DFT results

formula; symmetry; method; ΔEf [eV/atom]
SnTaS3; Pnma; r2SCAN; -0.86
Tl2HgSnTe4; I-42m; r2SCAN+rVV10; -0.29
Ag3Zn5Al3; P3m1; r2SCAN; 0.07
Ti7Si4N13; R-3m; PBEsol; -1.54
HfNb3V7Mo; R3m; r2SCAN; -0.07
LiCu2S2; I-42d; r2SCAN; -0.62
Zr4Ni2N; Fd-3m; r2SCAN; -0.84
AlNb3O6; P6322; r2SCAN; -2.72
Al2ZrTi2Si2O13; P312; r2SCAN; -3.24
ThSn2O6; Pca2_1; r2SCAN; -2.60
Ba2Al6SnTe12; C2; r2SCAN; -0.87
ZnAlON; Pna2_1; r2SCANh; -1.72
Pb2Al2O5; Pbcn; HSE06; -2.19
V3CrCoB4; Cm; r2SCAN; -0.66
K3BaYZrSb4; P1; r2SCAN; -0.86
W4Al3B4; Immm; PBEsol; -0.33
ZnSi3ON4; C2/m; r2SCAN; -1.36
BaCaTaN3; C2/c; r2SCAN; -1.41
CuAlGe2As4; I-4; r2SCAN; -0.20
Ti3C2H; P-3m1; r2SCAN; -0.84
Hf5N4; P-3m1; r2SCAN+D4; -1.78
NaLa2Ga3GeAs4O2; P2_1/m; HSE06; -1.35
olivine-type Ca2GeS4; -; r2SCAN+rVV10; -1.61
Bi3SbS6; R3; r2SCAN+rVV10; -0.34